Mg5ZnSe6 in No. 12 by PBEsol → mean distance from the Se site to its 6 nearest neighbours 2.711 Å
WSeO6 in No. 4 by PBEsol → mean distance from the Se site to its 6 nearest neighbours 1.949 Å
zinc selenate in No. 13 by PBE → mean distance from the Se site to its 6 nearest neighbours 1.860 Å
Ca4CSeI2 in C2/m by PBE → mean distance from the Se site to its 6 nearest neighbours 2.963 Å
elemental selenium in No. 12 by PBE → mean distance from the Se site to its 6 nearest neighbours 2.866 Å